Calculated properties

Crystal & Symmetry & Case & Theory & Remark & Result \\
\hline
Ag2GeSSe2 & Cmc2_1 & - & DFT (LDA) & - & density of states within about 0.4 eV of the Fermi energy 0.154 states/eV per atom \\
body-centered tetragonal In & - & - & DFT (LDA) & - & density of states within about 0.4 eV of the Fermi energy 0.420 states/eV per atom \\
ZnMg4Sr & Pmma & neutral vacancy on the Mg sublattice (next to 8 Mg, 2 Sr and 2 Zn), 24-atom cell & rev-vdW-DF2 & - & density of states within about 0.4 eV of the Fermi energy 0.516 states/eV per atom \\
VSn2TaSe8 & P2/m & Sb substituting for Se (next to 1 Sn and 2 Ta), 1 in 16 & rVV10 & - & density of states within about 0.4 eV of the Fermi energy 0.433 states/eV per atom; degree of spin polarisation around EF 25.50 %; net spin magnetisation per cell 2.243 μ_B; maximum atom-resolved spin moment 1.182 μ_B \\
Ag3Pt5 & Cmmm & neutral vacancy on the Pt sublattice (site 3 of 3), 32-atom cell & HSEsol & - & density of states within about 0.4 eV of the Fermi energy 0.561 states/eV per atom \\
In2Au & Fm-3m & Ag incorporated on the In sublattice, 12.5% Ag & WC & - & density of states within about 0.4 eV of the Fermi energy 0.373 states/eV per atom \\
In6Al2N5P3 & Cm & neutral N interstitial, 32-atom cell & HISS & - & density of states within about 0.4 eV of the Fermi energy 0.077 states/eV per atom \\
Sc2N & R-3m & - & DFT (LDA) & - & density of states within about 0.4 eV of the Fermi energy 0.835 states/eV per atom \\
RhTi2 & I4/mmm & Si incorporated on the Ti sublattice, 1 in 18 & DFT-HSE06 & - & density of states within about 0.4 eV of the Fermi energy 0.377 states/eV per atom \\
Y6Rh5Pd & Cmmm & - & DFT-PBEsol & - & density of states within about 0.4 eV of the Fermi energy 0.496 states/eV per atom \\
InTa5 & C2/m & Zr incorporated on the Ta sublattice (site 1 of 3), 1 in 20 & r2SCAN+SOC & - & density of states within about 0.4 eV of the Fermi energy 0.830 states/eV per atom \\
Ti5Ge3N & P6_3/mcm & S incorporated on the N sublattice, 1 in 4 & DFT-HSE06 & doubtful: the average over energy may be far from the value at the Fermi level itself, and can even change the other way & density of states within about 0.4 eV of the Fermi energy 0.396 states/eV per atom \\
Ga3Pt4Sr2Sb & P-4m2 & neutral Sb antisite on the Ga site (5-fold site), 30-atom cell & DFT-r2SCAN & - & density of states within about 0.4 eV of the Fermi energy 0.390 states/eV per atom \\
Pt2Ni3Cu5 & P-6m2 & - & v2-sregTM & - & density of states within about 0.4 eV of the Fermi energy 0.972 states/eV per atom \\
Zr2CrIr2CuAl2 & P-4m2 & - & r2SCAN+rVV10 & - & density of states within about 0.4 eV of the Fermi energy 0.312 states/eV per atom; degree of spin polarisation around EF 51.11 %; maximum atom-resolved spin moment 3.314 μ_B \\
modified-fluorite RuO2 & - & Si incorporated on the O sublattice, 6.25% Si & HISS & - & density of states within about 0.4 eV of the Fermi energy 0.217 states/eV per atom \\
Al3GaLa3 & P-1 & Ba incorporated on the La sublattice (14-fold site), 1 in 12 & WC & doubtful: the cells may differ in a second way, such as a distortion that only some of them made, so their differences needn't come from the stated change & density of states within about 0.4 eV of the Fermi energy 0.896 states/eV per atom \\
AlPd4YMg2 & R-3m & La incorporated on the Y sublattice, 1 in 4 & DFT-r2SCAN & - & density of states within about 0.4 eV of the Fermi energy 0.390 states/eV per atom \\
Cr6FeCoB4 & Amm2 & - & DFT-PBEsol & - & density of states within about 0.4 eV of the Fermi energy 0.758 states/eV per atom; energy of mixing ΔE_mix (reference states: Cr3FeB2 and Cr3CoB2, both in space group Fmm2) -1.364 meV/atom \\
ordered PtSe1.8Te0.2 & P1 & neutral vacancy on the Pt sublattice (site 2 of 5), 30-atom cell & DFT-r2SCAN & - & density of states within about 0.4 eV of the Fermi energy 0.350 states/eV per atom \\
InAl2Cu3Y3 & Amm2 & - & DFT-r2SCAN & - & density of states within about 0.4 eV of the Fermi energy 0.482 states/eV per atom \\
WRh2O6 & P4_2/mnm & vanadium incorporated on the W sublattice, 1 in 4 & DFT-HSE06 & doubtful: the run may have ended in a false, metastable or unconverged electronic or spin state & density of states within about 0.4 eV of the Fermi energy 0.199 states/eV per atom \\
WNb2TaS8 & Imm2 & - & rVV10 & - & density of states within about 0.4 eV of the Fermi energy 0.584 states/eV per atom \\
GaNbTiC & P-6m2 & Si incorporated on the C sublattice, 12.5% Si & N12 & - & density of states within about 0.4 eV of the Fermi energy 0.389 states/eV per atom \\
La3MgBa3Se8 & R-3m & neutral vacancy on the Ba sublattice, 30-atom cell & AM05 & - & density of states within about 0.4 eV of the Fermi energy 0.006 states/eV per atom \\
Ti4MgO8 & F-43m & - & HISS & - & density of states within about 0.4 eV of the Fermi energy 0.282 states/eV per atom \\
AgPtZr4 & P4/mmm & Al incorporated on the Pt sublattice, 1 in 4 & DFT-r2SCAN & - & density of states within about 0.4 eV of the Fermi energy 0.641 states/eV per atom \\
MgLaRhSi2 & I-4m2 & Al substituting for Si, 1 in 10 & optB86b-vdW & - & density of states within about 0.4 eV of the Fermi energy 0.570 states/eV per atom \\
InAgPd2Sc4 & R-3m & - & DFT-PBEsol & - & density of states within about 0.4 eV of the Fermi energy 0.825 states/eV per atom \\
In4Ni2Sc3 & P-6 & neutral vacancy on the Ni sublattice (9-fold site), 27-atom cell & DFT-r2SCAN & - & density of states within about 0.4 eV of the Fermi energy 0.431 states/eV per atom \\
AgMgSr & Fmmm & - & DFT-PBEsol & - & density of states within about 0.4 eV of the Fermi energy 0.602 states/eV per atom \\
Mo3K2As3 & P-6m2 & - & DFT (LDA) & - & density of states within about 0.4 eV of the Fermi energy 0.545 states/eV per atom \\